## the gas-phase dissociative ionization e⁻ + InMe2(iPr) → InMe(iPr)⁺ + CH3 + 2 e⁻
B2GP-PLYP-D3(BJ)//ωB97X-D3(BJ) results
remark: not checked against measurements
thermochemical threshold energy at 0 K: 8.23 eV

## electron-attachment-induced fragmentation of vapor-phase SiHF2I into SiHF2⁻ and neutral I
B2GP-PLYP-D3(BJ)//ωB97X-D3(BJ) results
remark: not checked against measurements
thermochemical threshold energy at 0 K: 1.71 eV

## the gas-phase dissociative electron attachment e⁻ + Ta(NtBu)H → Ta(NtBu) + H⁻
CCSD(T)//ωB97X-D3(BJ) results
remark: not checked against measurements; a ground state's spin is unsure; lacks the spin-orbit correction
thermochemical threshold energy at 0 K: 1.88 eV

## gas-phase dissociative ionization e⁻ + c-C5HF7 → C5F7 (SMILES FC1=[C]C(F)(F)C(F)(F)C1(F)F) + H⁺ + 2 e⁻, parent molecule: 1,3,3,4,4,5,5-heptafluorocyclopentene
B2GP-PLYP-D3(BJ)//ωB97X-D3(BJ) results
remark: this method's mean absolute error is over its lab check's limit
thermochemical threshold energy at 0 K: 18.65 eV

## gas-phase dissociative ionization e⁻ + Ni(acac)2 → Ni(acac)⁺ + acac + 2 e⁻, acac: acetylacetonato
ωB97M-V//ωB97X-D3(BJ) results
remark: not checked against measurements; a ground state's spin is unsure; spin-contaminated
thermochemical threshold energy at 0 K: 10.98 eV

## gas-phase dissociative ionization e⁻ + Sn(NMe2)4 → Sn(NMe2)3⁺ + NMe2 + 2 e⁻
ωB97M-V//ωB97X-D3(BJ) results
remark: not checked against measurements
thermochemical threshold energy at 0 K: 8.70 eV

## the gas-phase ion-pair formation e⁻ + LiH → Li⁺ + H⁻ + e⁻
CCSD(T)//ωB97X-D3(BJ) results
remark: not checked against measurements
thermochemical threshold energy at 0 K: 7.05 eV

## gas-phase dissociative electron attachment e⁻ + AlMe3(NHMe2) → AlMe2(NHMe2)⁻ + CH3
B2GP-PLYP-D3(BJ)//ωB97X-D3(BJ) results
remark: not checked against measurements
thermochemical threshold energy at 0 K: 3.50 eV

## gas-phase dissociative ionization e⁻ + Ir(hfac)(CO)2 → Ir(CO)2 + hfac⁺ (rearranged) + 2 e⁻, hfac: hexafluoroacetylacetonato
ωB97M-V//ωB97X-D3(BJ) results
remark: not checked against measurements
thermochemical threshold energy at 0 K: 14.52 eV

## formation of the Hf(O)H⁺/H⁻ ion pair (cation rearranged) in electron collisions with free Hf(O)H2 molecules
r2SCAN-D4//ωB97X-D3(BJ) results
remark: not checked against measurements
thermochemical threshold energy at 0 K: 9.63 eV

## I⁻ formation from gaseous SiHFI2 by electron-induced ion-pair dissociation, leaving SiHFI⁺
PBE0-D3(BJ)//ωB97X-D3(BJ) results
remark: not checked against measurements
thermochemical threshold energy at 0 K: 7.99 eV

## the gas-phase dissociative electron attachment e⁻ + ReOCl2 → ReCl2⁻ + O
PBE0-D3(BJ)//ωB97X-D3(BJ) results
remark: not checked against measurements
thermochemical threshold energy at 0 K: 4.24 eV

## Cl⁻ formation from gaseous WF2Cl2 by electron-induced ion-pair dissociation, leaving WF2Cl⁺
ωB97M-V//ωB97X-D3(BJ) results
remark: not checked against measurements; a ground state's spin is unsure
thermochemical threshold energy at 0 K: 8.56 eV

## the gas-phase dissociative electron attachment e⁻ + BF(NH3) → B(NH3)⁻ (as loosely held pieces) + F
CCSD(T)//ωB97X-D3(BJ) results
remark: not checked against measurements
thermochemical threshold energy at 0 K: 3.64 eV

## the gas-phase dissociative ionization e⁻ + MoH(CO)3 → MoH(CO)2⁺ + CO + 2 e⁻
ωB97M-V//ωB97X-D3(BJ) results
remark: not checked against measurements; a ground state's spin is unsure
thermochemical threshold energy at 0 K: 8.65 eV

## the gas-phase dissociative electron attachment e⁻ + Co(CO)(NO)(N2) → Co(CO)(N2)⁻ + NO
ωB97M-V//ωB97X-D3(BJ) results
remark: not checked against measurements; spin-contaminated
thermochemical threshold energy at 0 K: 0.98 eV

## gas-phase ion-pair formation e⁻ + MoCl4(NCMe)2 → MoCl4(NCMe)⁻ + MeCN⁺ + e⁻, NCMe: acetonitrile
PBE0-D3(BJ)//ωB97X-D3(BJ) results
remark: not checked against measurements
thermochemical threshold energy at 0 K: 9.97 eV

## gas-phase ion-pair formation e⁻ + NiCl2(thf) → NiCl(thf)⁺ + Cl⁻ + e⁻, thf: tetrahydrofuran
PBE0-D3(BJ)//ωB97X-D3(BJ) results
remark: not checked against measurements
thermochemical threshold energy at 0 K: 7.19 eV

## dissociative electron attachment to gas-phase TiH2Cl yielding Cl⁻ and TiH2
CCSD(T)//ωB97X-D3(BJ) results
remark: not checked against measurements
thermochemical threshold energy at 0 K: 1.32 eV

## appearance of Cl⁺ from gaseous IrCl3(NH2) under electron impact (co-products: IrCl2(NH2) + 2 e⁻)
CCSD(T)//ωB97X-D3(BJ) results
remark: not checked against measurements
thermochemical threshold energy at 0 K: 15.22 eV

## electron-attachment-induced fragmentation of vapor-phase OsF4 into OsF3⁻ and neutral F
PBE0-D3(BJ)//ωB97X-D3(BJ) results
remark: not checked against measurements; a ground state's spin is unsure
thermochemical threshold energy at 0 K: 1.78 eV

## electron-induced heterolysis GeH3(CF3) → GeH3⁺ + CF3⁻ in the gas phase
CCSD(T)//ωB97X-D3(BJ) results
remark: not checked against measurements
thermochemical threshold energy at 0 K: 9.51 eV

## dissociative ionization of gaseous TiCl2(NH2) by electron impact to give TiCl2 + NH2⁺ + 2 e⁻
B2GP-PLYP-D3(BJ)//ωB97X-D3(BJ) results
remark: not checked against measurements
thermochemical threshold energy at 0 K: 14.93 eV

## the gas-phase ion-pair formation e⁻ + SnH(NMe2) → Sn(NMe2)⁺ + H⁻ + e⁻
CCSD(T)//ωB97X-D3(BJ) results
remark: not checked against measurements
thermochemical threshold energy at 0 K: 8.31 eV